Calculated properties

zinc blende GaN with Lu on 41.7% of the cation sites, stress-free, one quasi-random Ga28Lu20N48 cell / HSE06 on r2SCAN+rVV10 geometries (remark: this method missed its lab check) / calculated VBM–CBM gap (counting any defect levels): 3.1 eV
antipolar orthorhombic Pbca Hf0.5Zr0.5O2 with cation fractions of 3.12% scandium and 3.12% tantalum, unstressed, disorder represented by a single Hf15Zr15ScTaO64 quasirandom cell / HSE06 on r2SCAN+rVV10 geometries (remark: not checked against measurements) / calculated VBM–CBM gap (counting any defect levels): 5.3 eV
tetragonal (P42/nmc) Hf0.5Zr0.5O2 with Pb on 3.12% of the cation sites and compensating vacancies on 1.56% of the O sites, stress-free, one quasi-random Zr16Hf15PbO63 cell / HSE06 (remark: not checked against measurements; the tetragonal cell is distorted, and is tetragonal only on average) / calculated VBM–CBM gap (counting any defect levels): 4.6 eV
zinc blende GaN co-doped with 12.5% Ca and 12.5% Zr on the cation sites, unstressed, disorder represented by a single Ga36Ca6Zr6N48 quasirandom cell / HSE06 on r2SCAN+rVV10 geometries (remark: this method missed its lab check) / calculated VBM–CBM gap (counting any defect levels): 2.5 eV
tetragonal (P42/nmc) HfO2, clamped to the polar phase's (011) plane at -3% biaxial strain, in its own lowest orientation / r2SCAN+rVV10 (remark: not checked against measurements; the tetragonal cell is distorted, and is tetragonal only on average) / calculated VBM–CBM gap: 5.2 eV
Ca/Si co-substituted wurtzite GaN with cation-site fractions of 16.7% Ca and 16.7% Si, (0001) film, -2% epitaxial strain, one Ga32Ca8Si8N48 SQS supercell / HSE06 on r2SCAN+rVV10 geometries (remark: this method missed its lab check) / calculated VBM–CBM gap (counting any defect levels): 2.7 eV
t-HfO2:Ba (P42/nmc) with 3.12% Ba on the cation sublattice and 1.56% charge-compensating V_O on the O sublattice, +3% biaxial strain relative to the polar phase's (111) plane, lowest-energy orientation for this phase, one Hf31BaO63 SQS cell / HSE06 on r2SCAN+rVV10 geometries (remark: not checked against measurements; the tetragonal cell is distorted, and is tetragonal only on average) / calculated VBM–CBM gap (counting any defect levels): 5.8 eV
Ca-substituted polar orthorhombic Hf0.5Zr0.5O2 with Ca on 3.12% of cation sites and 1.56% of the O sites vacant to compensate it, (001) film, +2% epitaxial strain, one Zr16Hf15CaO63 SQS supercell / HSE06 on r2SCAN+rVV10 geometries (remark: not checked against measurements) / calculated VBM–CBM gap (counting any defect levels): 5.0 eV
monoclinic HfO2, space group P21/c, with Ti substituted on 3.12% of the cation sublattice, unstressed, disorder represented by a single Hf31TiO64 quasirandom cell / HSE06 on r2SCAN+rVV10 geometries (remark: not checked against measurements) / calculated VBM–CBM gap (counting any defect levels): 4.6 eV
titanium-doped Hf0.5Zr0.5O2 in the polar Pca2_1 phase, Ti on 6.25% of cation sites, (001) film, +1% epitaxial strain, one Hf15Zr15Ti2O64 SQS supercell / HSE06 on r2SCAN+rVV10 geometries (remark: not checked against measurements) / calculated VBM–CBM gap (counting any defect levels): 4.7 eV
180° domain wall on the (010) plane of Pca2_1 Zr0.75Hf0.25O2, with the tetragonal pattern reversed and the polar layers in register, which is locally Pbca, cations ordered with one Hf in each 12-atom cell / HSE06 on r2SCAN+rVV10 geometries (remark: not checked against measurements) / calculated VBM–CBM gap (of a single domain, on the supercell's k-mesh): 5.6 eV / calculated VBM–CBM gap (with the walls, on the supercell's k-mesh): 5.5 eV / upward shift of the valence band top from its single-domain position: -0.01 eV / conduction-band edge shift relative to a single domain: -0.07 eV
monoclinic (P21/c) HfO2 with La on 6.25% of the cation sites and F on 3.12% of the anion sites, stress-free, one quasi-random Hf30La2O62F2 cell / HSE06 on r2SCAN+rVV10 geometries (remark: not checked against measurements) / calculated VBM–CBM gap (counting any defect levels): 5.8 eV
yttrium-doped ZrO2, monoclinic P21/c polymorph, 6.25% cation-site substitution, 1.56% of O sites vacant as compensation, +1% biaxial strain relative to the polar phase's (001) plane, lowest-energy orientation for this phase, one Zr30Y2O63 SQS cell / PBEsol (remark: not checked against measurements) / calculated VBM–CBM gap (counting any defect levels): 3.6 eV
t-HfO2:Ni (P42/nmc) with 9.38% Ni on the cation sublattice and 4.69% charge-compensating V_O on the O sublattice, unstressed, disorder represented by a single Hf29Ni3O61 quasirandom cell / HSE06 (remark: not checked against measurements; the tetragonal cell is distorted, and is tetragonal only on average) / calculated VBM–CBM gap (counting any defect levels): 4.6 eV
Lu-doped wurtzite GaN with Lu on 16.7% of cation sites, (0001) film under -2% biaxial strain, one quasirandom Ga40Lu8N48 supercell, lowest of the unconstrained polarization-reversal paths found, 48 f.u. reversed / HSE06 on r2SCAN+rVV10 geometries / calculated VBM–CBM gap (at the transition state): 3.2 eV
orthorhombic antipolar ZrO2 (space group No. 61, Pbca) containing nickel on 3.12% of its cation sites and charge-balancing oxygen vacancies on 1.56% of its O sites, unstressed, disorder represented by a single Zr31NiO63 quasirandom cell / r2SCAN (remark: not checked against measurements) / calculated VBM–CBM gap (counting any defect levels): 2.6 eV
anatase-type TiO2 with 2 substitutional N and 1 vacancy, all on the O sublattice, per 8-formula-unit cell, lowest-energy configuration found, relaxed to zero stress, space group C2/m / DD-PBE0 on r2SCAN+rVV10 geometries (remark: not checked against measurements) / calculated VBM–CBM gap: 2.9 eV
monoclinic (P21/c) HfO2 with Y on 6.25% of the cation sites and F on 3.12% of the anion sites, stress-free, one quasi-random Hf30Y2O62F2 cell / HSE06 on r2SCAN+rVV10 geometries (remark: not checked against measurements) / calculated VBM–CBM gap (counting any defect levels): 5.8 eV
ZrO2:La,Ta (6.25 and 6.25 cat%, respectively) in the monoclinic P21/c phase, -2% biaxial strain relative to the polar phase's (001) plane, lowest-energy orientation for this phase, one Zr28La2Ta2O64 SQS cell / r2SCAN (remark: not checked against measurements) / calculated VBM–CBM gap (counting any defect levels): 4.1 eV
180° ferroelectric domain wall lying in the (10-10) plane of wurtzite ZnS, (10-10) inversion domain boundary, IDB* structure, ε_xx = ε_yy = -2% with z ∥ c / HSE06 on r2SCAN+rVV10 geometries (remark: not checked against measurements; small changes of the gap are unreliable) / calculated VBM–CBM gap (of a single domain, on the supercell's k-mesh): 3.4 eV / calculated VBM–CBM gap (with the walls, on the supercell's k-mesh): 3.4 eV / upward shift of the valence band top from its single-domain position: -0.01 eV / conduction-band edge shift relative to a single domain: 0.05 eV
Li/Nb co-substituted wurtzite GaN with cation-site fractions of 12.5% Li and 12.5% Nb, unstressed, disorder represented by a single Ga36Li6Nb6N48 quasirandom cell / HSE06 (remark: this method missed its lab check) / calculated VBM–CBM gap (counting any defect levels): 1.2 eV
Y-doped wurtzite GaN with Y on 41.7% of cation sites, unstressed, disorder represented by a single Ga28Y20N48 quasirandom cell / HSE06 (remark: this method missed its lab check) / calculated VBM–CBM gap (counting any defect levels): 2.9 eV
Mg/Zr co-substituted wurtzite GaN with cation-site fractions of 16.7% Mg and 16.7% Zr, stress-free, single Ga32Mg8Zr8N48 special quasirandom structure, lowest-barrier path found without constraints for polarization reversal in 48 formula units / HSE06 on r2SCAN+rVV10 geometries / calculated VBM–CBM gap (at the transition state): 2.6 eV
orthorhombic antipolar ZrO2 (space group No. 61, Pbca) containing manganese on 9.38% of its cation sites and charge-balancing oxygen vacancies on 4.69% of its O sites, unstressed, disorder represented by a single Zr29Mn3O61 quasirandom cell / HSE06 on r2SCAN+rVV10 geometries (remark: not checked against measurements) / calculated VBM–CBM gap (counting any defect levels): 3.4 eV